Calculated properties

Formula  Space group  Functional  Result
Sc2Rh3Ge  R-3m  GGA-PBEsol  volume 16 Å³ per atom
Ag2RuSc2  I4/mmm, No. 139  GGA-PBEsol  elastic constant C33 153.6 GPa; elastic constant C44 55.40 GPa; Poisson's ratio (Hill average) 0.315; longitudinal speed of sound in a polycrystal 4.927 km/s; transverse speed of sound in a polycrystal 2.561 km/s; elastic Debye temperature 330.6 K